Computed values

HSE06 on r²SCAN geometries gives an O atom (of a hydroxyl; neighbours Ga at 1.89 Å (which has 4 O), In at 2.31 Å (4 O); H at 0.975 Å; 0.97 Å from the defect) at interstitial H (charge -1; as a hydroxyl; nearest metals Ga at 2.5 Å, In at 2.8 Å, Zn at 3.1 Å, Ga at 3.2 Å and Zn at 5.4 Å) in low-density a-InGaZnO$_4$ (ρ = 5.24 g/cm³) (remark: such values missed their lab check; a learned potential made the glass; it may ionize in a larger cell; metals trap two of the electrons, and in HSE06 such forms are almost never as stable as charge +1; includes a lasting rearrangement of the glass) a ¹⁷O quadrupole coupling constant (C_Q) of -6.54 MHz and a quadrupole asymmetry parameter η of 0.69.